DFT results

wurtzite AlN alloyed with Sc at 25% of the cation sites, (0001) film, equibiaxial strain -2%, one SQS realization, cell contents Al$_{36}$Sc$_{12}$N$_{48}$ by PBEsol (remark: not checked against measurements) => static permittivity perpendicular to c (at fixed strain) 9.38, static permittivity along c (at fixed strain) 11.65
wurtzite GaN alloyed with Lu at 33.3% of the cation sites, (0001) film, equibiaxial strain +3%, one SQS realization, cell contents Ga$_{32}$Lu$_{16}$N$_{48}$ by PBEsol (remark: not checked against measurements) => static permittivity perpendicular to c (at fixed strain) 12.00, static permittivity along c (at fixed strain) 16.31
wurtzite Al$_{0.75}$Sc$_{0.25}$N with 4.17% Zn on the cation sublattice and 4.17% O on the anion sublattice, fully relaxed, single Al$_{34}$Sc$_{12}$Zn$_{2}$N$_{46}$O$_{2}$ SQS by PBEsol => static permittivity perpendicular to c (at fixed strain) 9.72, static permittivity along c (at fixed strain) 12.89
wurtzite-type AlN with beryllium substituted on 12.5% and silicon on 12.5% of the cation sites, fully relaxed, single Al$_{36}$Be$_{6}$Si$_{6}$N$_{48}$ SQS by LDA => static permittivity perpendicular to c (at fixed strain) 8.67, static permittivity along c (at fixed strain) 10.27
wurtzite GaN with B on 16.7% of the cation sites, (0001) film at -2% biaxial strain, one quasi-random Ga40B8N48 cell by r²SCAN+rVV10 (remark: not checked against measurements) => static permittivity perpendicular to c (at fixed strain) 9.27, static permittivity along c (at fixed strain) 11.41
wurtzite-type Al$_{0.67}$Sc$_{0.33}$N with calcium substituted on 2.08% and hafnium on 2.08% of the cation sites, fully relaxed, single Al$_{30}$Sc$_{16}$HfCaN$_{48}$ SQS by r2SCAN => static permittivity perpendicular to c (at fixed strain) 9.65, static permittivity along c (at fixed strain) 13.34
wurtzite Al0.75Sc0.25N with Ga on 16.7% of the cation sites, (0001) film at +3% biaxial strain, one quasi-random Al28Sc12Ga8N48 cell by r²SCAN+rVV10 (remark: not checked against measurements) => static permittivity perpendicular to c (at fixed strain) 9.93, static permittivity along c (at fixed strain) 14.06
Mg-substituted wurtzite Al$_{0.67}$Sc$_{0.33}$N, 6.25% on cation sites, with 2.08% of N sites vacant to compensate, fully relaxed, single Al$_{29}$Sc$_{16}$Mg$_{3}$N$_{47}$ SQS by HSE06 => static permittivity perpendicular to c (at fixed strain) 9.34, static permittivity along c (at fixed strain) 13.15
wurtzite-type AlN with lithium substituted on 8.33% and hafnium on 16.7% of the cation sites, fully relaxed, single Al$_{36}$Hf$_{8}$Li$_{4}$N$_{48}$ SQS by LDA => static permittivity perpendicular to c (at fixed strain) 9.55, static permittivity along c (at fixed strain) 12.43
wurtzite GaN alloyed with Sc at 37.5% of the cation sites, fully relaxed, single Ga$_{30}$Sc$_{18}$N$_{48}$ SQS by HSE06 (remark: not checked against measurements) => static permittivity perpendicular to c (at fixed strain) 10.38, static permittivity along c (at fixed strain) 12.99
GaN in the wurtzite structure, (0001)-oriented film, 0% biaxial strain by r²SCAN+rVV10 (remark: not checked against measurements) => static permittivity perpendicular to c (at fixed strain) 9.54, static permittivity along c (at fixed strain) 10.54
wurtzite Ga$_{0.75}$Sc$_{0.25}$N alloyed with Lu at 8.33% of the cation sites, fully relaxed, single Ga$_{32}$Sc$_{12}$Lu$_{4}$N$_{48}$ SQS by HSE06 (remark: not checked against measurements) => static permittivity perpendicular to c (at fixed strain) 10.29, static permittivity along c (at fixed strain) 13.07